Simulation summary

r²SCAN with HSE06 band edges predicts that the Cr_i defect in t-ZrO2 (remark: a lower state may be missing; less sure for a partly filled d or f shell; the host's gap may be too narrow) has a (+/0) CTL above the VBM of 4.78 eV and a donor ionization energy (+/0) of 0.93 eV. DD-RSH-CAM predicts that the N_O defect in monoclinic HfO2 (at the 4e position, surrounded by 3 hafnium and 1 oxygen atoms averaging 2.19 Å away) (remark: this method missed its lab check) has an acceptor ionization energy (0/-) of 2.96 eV and a (0/-) CTL below the CBM of 3.82 eV. HSE06 gives the Cr_Si defect in 4H-SiC (substitutional site 2b, coordination number 4 with C ligands, mean bond length at the site 1.89 Å) (remark: less sure for a partly filled d or f shell; a charge may not be stable; the host's gap may be too narrow; this method missed its lab check) a (+/0) CTL above the VBM of 0.06 eV, a donor ionization energy (+/0) of 3.08 eV, a (-/2-) CTL above the VBM of 3.05 eV and a (-/2-) CTL below the CBM of 0.09 eV. As measured, SiC (4H, P63mc) has a defect level below the conduction band of 0.15 eV (for Cr, donor), a defect level below the conduction band of 0.18 eV (for Cr, donor), a defect level below the conduction band of 0.18 eV (for Cr, double acceptor, (-/2-) charge transition, quasicubic site, 51Cr implanted, DLTS) and a defect level below the conduction band of 0.15 eV (for Cr, double acceptor, (-/2-) charge transition, hexagonal site, 51Cr implanted, DLTS). DD-RSH-CAM + a hydrogenic model with r²SCAN's band mass predicts that interstitial K in α-Ga2O3 (R-3c) (remark: a lower state may be missing; the host's gap may be too wide; this method missed its lab check) has a (+/0) CTL above the VBM of 5.89 eV and a donor ionization energy (+/0) of 0.02 eV. G₀W₀@r²SCAN + r²SCAN+rVV10 relaxation energies predicts that the B_i defect in 2H-MoS2 (#194) (remark: a lower state may be missing; a charge may not be stable; not converged with the cell's size; not checked against measurements) has a (3+/2+) CTL above the VBM of -0.06 eV and a (2+/+) CTL above the VBM of -0.08 eV. r²SCAN+rVV10+SOC gives a vacancy of S in free-standing monolayer WS2 (2H) under 2% biaxial tension (remark: such values missed their lab check) an acceptor ionization energy (0/-) of 1.50 eV, a (0/-) CTL below the CBM of -0.07 eV and an absolute (0/-1) transition level (vacuum level = 0) of -4.29 eV. HSE06 gives Tc replacing Ga in monoclinic InGaZnO4 (#10) (no cation disorder, net spin moment per supercell 3 μB in charge state +1 and 4 μB in charge state 0) a (+/0) CTL above the VBM of 2.70 eV and a donor ionization energy (+/0) of 0.32 eV. HSE06 predicts that Sr on Si's site in diamond cubic Si (Fd-3m) (remark: not converged with the cell's size) has a (+/0) CTL above the VBM of 0.49 eV, a donor ionization energy (+/0) of 0.65 eV, an acceptor ionization energy (0/-) of 0.76 eV and a (0/-) CTL below the CBM of 0.38 eV. In experiments on Si (Fd-3m), the defect level below the conduction band is 0.28 eV (for Sr, donor) and the defect level below the conduction band is 0.62 eV (for Sr, donor). HSE06 predicts that the Rh_C defect in diamond (C) (remark: less sure for a partly filled d or f shell; the host's gap may be too narrow) has a (+/0) CTL above the VBM of 2.93 eV, a donor ionization energy (+/0) of 2.37 eV, an acceptor ionization energy (0/-) of 4.20 eV and a (0/-) CTL below the CBM of 1.09 eV. HSE06 predicts that the As_i defect in α-Si3N4 (remark: a lower state may be missing; a charge may not be stable; the host's gap may be too narrow; this method missed its lab check) has a (-/2-) CTL above the VBM of 4.94 eV, a (-/2-) CTL below the CBM of 1.19 eV, a (2-/3-) CTL above the VBM of 5.06 eV and a (2-/3-) CTL below the CBM of 1.07 eV. DD-RSH-CAM predicts that Hf on Ge's site in cristobalite-like GeSe2 (I-42d) (remark: spin-orbit coupling matters here, and is left out; less sure for a partly filled d or f shell; a charge may not be stable) has a (2+/0) CTL above the VBM of 0.09 eV and a (2+/0) CTL below the CBM of 2.79 eV. dielectric-dependent range-separated hybrid r²SCAN predicts that free-standing 1T-ZrSe2 monolayer with Mo at the Zr site (remark: such values missed their lab check) has an acceptor ionization energy (0/-) of 0.60 eV, a (0/-) CTL below the CBM of 1.22 eV and an absolute (0/-1) transition level (vacuum level = 0) of -5.89 eV. HSE06 predicts that the Si_Mo defect in hexagonal MoTe2 has a (+/0) CTL above the VBM of 0.29 eV, a donor ionization energy (+/0) of 0.92 eV, an acceptor ionization energy (0/-) of 0.62 eV and a (0/-) CTL below the CBM of 0.59 eV.